DFT results

## reaction CH2FCH2(g) + e⁻ → C2H4⁺(g) + F(g) + 2e⁻, parent molecule: 2-fluoroethyl radical
PBE0-D3(BJ)//ωB97X-D3(BJ) results
remark: not checked against measurements
thermochemical threshold energy at 0 K: 12.36 eV

## the reaction CCCCC* → CCC* + C2* on Si-terminated Mo3Si(110)
RPBE//rev-vdW-DF2 results
remark: not checked against measurements
reaction energy (each species adsorbed separately): 0.54 eV

## C2H4 adsorbed on silicon (100)-(2×1) terminated with one Cl per dimer atom, coverage 0.85 per nm², intact
r2SCAN+rVV10 results
remark: at best metastable, as a reacted form is lower in r2SCAN+rVV10
net Bader charge on the adsorbate: 0.00 e
vacuum level shift on adsorption: -0.03 eV

## rutile TiO2 supercell (8 formula units) containing 1 oxygen vacancy and 2 Sc substituting for Ti, lowest arrangement found, (110) film at 0% biaxial strain, space group Imm2, the ideal rutile cell's axes a ≤ b, single domain at 0 K and fixed strain
DFT (PBEsol) results
remark: the same calculation in r2SCAN+rVV10 missed its lab check; for one orientation of the dopants; undoped rutile TiO2 comes out much too soft
lowest principal static permittivity: 19.2
middle principal static permittivity: 41.3
highest principal static permittivity: 59.4

## H2 adsorbed on Ru(10-15) precovered with 5.9 C2H5 per nm², 1.35 nm² cell
rev-vdW-DF2 results
remark: this method missed its lab check on clean surfaces; the layer rearranges into a lower form than its reference; it may split as it lands; the search may have missed a lower arrangement of the layer
adsorption energy (negative if bound): -0.30 eV
change in adsorption energy from the clean surface (positive if weaker): 0.31 eV

## amorphous SiO2 surface with an OH density of 4.1 nm⁻², reaction O-H* + O-WCl4* → (O)2WCl3* + HCl (later ligand exchange; following O-H* + WCl5 → O-WCl4* + HCl; the grafted W is bonded to one O and one OH of the surface), 1.45 nm² cell
r2SCAN+rVV10 results
remark: this method missed its lab check on barriers; a higher saddle may lie on the way; a lower path may exist; one patch of a glass that a learned potential made
activation barrier: 0.68 eV
reverse barrier (from the adsorbed products): 0.03 eV
overall barrier (largest rise from any state to a later one, desorption included): 1.07 eV

## clean Cu(111), surface Cu atom (bonded to 9 Cu, and to N of the adsorbate; 0.2 Å above the adsorbate-free surface's top heavy atom; one of 2 alike) beside the adsorbed product of the step Ti(NMe2)4 → Ti(NMe2)3* + NMe2*, coverage 1.14 per nm²
r2SCAN+rVV10 results
remark: the product may have lower forms
shortest bond length Cu-Cu: 2.52 Å
longest bond length Cu-Cu: 2.63 Å
bond length Cu-N (to the adsorbate): 2.02 Å

## a-In–Ga–Zn–O with cation ratio In:Ga:Zn = 2:1:1, O atom (bonded to 3 In and 1 Zn; 3.13 Å from the defect) at interstitial H (charge -1; as a hydroxyl; nearest metals Ga at 2.4 Å, Zn at 2.5 Å, In at 2.6 Å, Zn at 2.7 Å and Ga at 3.1 Å)
r2SCAN meta-GGA results
remark: not checked against measurements; a learned potential made the glass; metals trap two of the electrons, and in HSE06 such forms are almost never as stable as charge +1; includes a lasting rearrangement of the glass; without the cell's charged background, about 0.2 eV higher per unit of positive charge; with the core hole its sign may differ
initial-state O 1s binding-energy shift (relative to its element's mean in the defect-free film): 0.50 eV
initial-state O 1s binding-energy shift (relative to the same atom without the defect): -0.01 eV

## free-standing β-Ga2O3 (001) slab (C2/m phase) with 6 cation layers, indexed on a 12.2 × 3.0 × 5.8 Å cell, in-plane lattice relaxed, with areas as cut, bare
one-shot HSE06 on r2SCAN+rVV10 orbitals and geometries results
remark: this method missed its lab check; the k-mesh can miss a band edge
ionisation energy (from the bulk band edge, mean of both faces): 10.57 eV

## gas-phase dissociative ionization e⁻ + InCl2(OMe) → InCl2⁺ + OCH3 + 2 e⁻
B2GP-PLYP-D3(BJ)//ωB97X-D3(BJ) results
remark: not checked against measurements
thermochemical threshold energy at 0 K: 11.01 eV

## O-vacancy defect near the interface between Al2O3 and GaN(0001), 3.1 Å into the amorphous Al2O3 from interface 1, the Ga face, (0001), of GaN against Al2O3, at a site bonded to 3 Al
HISS results
remark: one site in one model; a metastable level in HSE06; the same calculation in HSE06 missed its lab check
transition level above valence band of GaN (+1/0): 3.05 eV

## pristine (001) facet of C54-type TiSi2, O atom (bonded to Si and Ti of the surface) of reacted N2O (split into N2 (on Ti) and O (on Si and Ti)), coverage 0.64 per nm²
PBEsol ΔSCF on r2SCAN+rVV10 geometries results
remark: its lab check passed, but had no case like this; the thin slab distorts; the surface is metastable, as it has a lower form; other products may be lower
core-level O 1s binding energy (from the Fermi level, calibrated to one measured line): 530.05 eV

## Al3Ir [P63/mmc, hexagonal], randomly distributed Ir vacancies, 6.2 per 100 lattice sites, or 25% of the Ir sites
DFT (PBEsol) results
remark: the perfect host distorts too; many defects may have changed form on relaxing
root-mean-square displacement of the atoms from their lattice sites: 0.32 Å
largest principal strain against the perfect crystal at equal volume (in any cell, uncertain by up to 2 points): 2.3 %

## neutral Sc atom interacting with a neutral Au atom in vacuum, lowest electronic state found
scalar-relativistic r2SCAN results
energy of the next electron configuration found above the lowest (0.3 Å apart): 0.11 eV
energy of the next electron configuration found above the lowest (0.35 Å apart): 0.99 eV
energy of the next electron configuration found above the lowest (0.45 Å apart): 0.19 eV
energy of the next electron configuration found above the lowest (0.5 Å apart): 0.54 eV
energy of the next electron configuration found above the lowest (0.6 Å apart): 0.26 eV
energy of the next electron configuration found above the lowest (0.7 Å apart): 0.98 eV

## AlHMe2 adsorbed on fluorinated α-Al2O3(0001), with 15.3 bridging F per nm², coverage 0.73 per nm², intact
RPBE-D3//r2SCAN+rVV10 results
remark: not checked against measurements; counts from the monomer, though the vapour can be largely dimers
adsorption energy (negative if bound): -0.31 eV

## dissociative (e,2e) reaction of gas-phase MgO leading to O⁺ and atomic Mg
CCSD(T)//ωB97X-D3(BJ) results
remark: not checked against measurements
thermochemical threshold energy at 0 K: 15.70 eV

## dissociation step *CCHCHCCCHCC → *CCHCHCCCHC + *C on the (211) facet of Ir
rev-vdW-DF2 results
remark: this method missed its lab check
activation barrier from the adsorbed reactant: 1.37 eV

## amorphous In-Ga-Zn oxide (In:Ga:Zn = 1:3:6), O atom (bonded to 1 Ga and 3 Zn at 1.92 to 2.28 Å), defect-free, quenched sample 2
r2SCAN meta-GGA results
remark: such values missed their lab check; a learned potential made the glass; the sign means little, as η is near 1
quadrupole coupling C_Q of ¹⁷O: 3.63 MHz
field-gradient asymmetry η: 0.92

## F⁻ attack in aqueous solution that breaks the Si–Si bond of SiH(OH)-Si on a (100)-type edge of a ten-atom silicon cage passivated with hydrogen, 3 further explicit waters, etchant at 1 mol/L, associative path
LC-ωPBE-D3(BJ)/SMD//B3LYP-D4 results
remark: this method missed its lab check; the change with temperature is unreliable
log10 of the Eyring rate per bond in s⁻¹ (80 °C, 1 mol/L of etchant): 1.0

## YAl3N4 [Cm, monoclinic], point defect B_i, an ordered alloy, in the growth that favours it most, with chemical potentials relative to the elements of -0.43 eV for B
r2SCAN with HSE06 band edges results
remark: a lower state may be missing; the host itself is unstable; the chemical potentials are unsure; the defect may not keep this charge in a larger cell; not checked against measurements
formation energy with Fermi level at valence band top (charge -3): 13.82 eV

## a-In–Ga–Zn–O with cation ratio In:Ga:Zn = 3:1:1, O atom (bonded to 2 In and 2 Zn; 3.66 Å from the defect) at interstitial H (charge -1; as H on metal; nearest metals Zn at 1.7 Å, In at 1.9 Å, In at 3.0 Å, In at 3.3 Å and Ga at 3.4 Å)
HSE06 on r2SCAN geometries results
remark: such values missed their lab check; a learned potential made the glass; usually not the lowest form at this charge
quadrupole coupling C_Q of ¹⁷O: -3.22 MHz

## gas-phase dissociative electron attachment e⁻ + GeMe(OMe) → GeMe⁻ + OCH3
CCSD(T)//ωB97X-D3(BJ) results
remark: not checked against measurements
thermochemical threshold energy at 0 K: 3.12 eV

## AlN(10-10), with one NH2 on each top Al and one H on each top N, after replacing 2.2 NH2 per nm² by Cl, 0.93 nm² cell
r2SCAN+rVV10 results
number of broken back bonds in the cell: 0.0

## aqueous [VF(OH)(H2O)4]⁺, octahedral, triplet
ωB97M-V/SMD//B3LYP-D4 with 12 explicit outer waters results
total intrinsic atomic orbital charge on the outer waters: 0.40 e

## NH2/NH-terminated β-Si3N4(0001) (6.0 NH2 nm⁻², 6.0 NH nm⁻²), band of the free N-H stretch of weakly hydrogen-bonded NH2 bonded to Hf and Si (one mode per cell) at the reacting site before the step N-HfCl3* + NH3 → N-HfCl2(NH2)* + HCl (earlier: HfCl4 binds at N-H and loses Cl as HCl), 1.5 nm² cell
r2SCAN+rVV10 results
remark: not checked against measurements
infrared intensity (per cell, field normal to the surface): 0.8 km/mol

## gaseous V(OMe)3, name: trimethoxovanadium
ωB97X-D3(BJ) results
Hirshfeld charge on the V atom: 0.55 e
least positive Hirshfeld charge on one methoxo ligand: -0.21 e
most positive Hirshfeld charge on one methoxo ligand: -0.17 e
Hirshfeld spin population on the V atom: 1.92
lowest Hirshfeld spin population on one methoxo ligand: 0.01
highest Hirshfeld spin population on one methoxo ligand: 0.05

## gas-phase dissociative ionization e⁻ + c-C5HF7 → C5HF6⁺ (SMILES F[C]1C(F)=CC(F)(F)C1(F)F) + F + 2 e⁻, parent molecule: 1,3,3,4,4,5,5-heptafluorocyclopentene
B2GP-PLYP-D3(BJ)//ωB97X-D3(BJ) results
remark: this method's mean absolute error is over its lab check's limit
thermochemical threshold energy at 0 K: 13.25 eV

## Rh thermal ALD on Rh(111) with Rh(acac)(CO)2 as the precursor and H2O as the co-reactant, doses: 10 Pa for 2 s then 100 Pa for 10 s, with 5 s purges, acac: acetylacetonate
a mean-field microkinetic model on RPBE//rev-vdW-DF2 (worse than guessing on published processes) results
remark: this model missed its lab check; the model has no sink for the precursor's carbon, so any that stays limits growth; saturation is unsure, as dense layers rebuild the surface; no growth of Rh, with solid C favoured; that may be false, as this functional puts deposition too far uphill
net Rh growth per cycle (200 °C): 0.00 atoms/nm²

## cyclo[C(CH)CHCHCHCHCH]* + * → cyclo[C(C)CHCHCHCHCH]* + H* over Mo(110)
optB88-vdW//rev-vdW-DF2 results
remark: the same calculation in rev-vdW-DF2 missed its lab check
activation barrier from the adsorbed reactant: 0.63 eV

## 4H-SiC [P63mc, hexagonal], interstitial B diffusion, path: the lowest for long-range travel within one plane, charge +3
HSE06 hybrid DFT results
remark: not checked against measurements
migration barrier: 1.52 eV

## an O vacancy with added 2 H near the interface of amorphous HfO2 on amorphous InGaZnO4, 6.3 Å into the amorphous InGaZnO4 from interface 1
HSE06 hybrid DFT results
remark: one site in one model; the passivant doesn't stay bonded at the defect; this method missed its lab check
isotropic Ga-69 hyperfine coupling of the atom with the most spin (charge state +3): 1073.9 MHz

## gas-phase reaction Ru(CH2CHCH2)2(cod) → Ru(CH2CHCH2)(cod) + CH2CHCH2, cod: 1,5-cyclooctadiene
rev-vdW-DF2//PBE0-D3(BJ) results
remark: not checked against measurements
reaction enthalpy at 298 K: 254.5 kJ/mol